First-principles data

Ti4IrPd in P4/mmm by PBEsol → E_form -0.59 eV atom⁻¹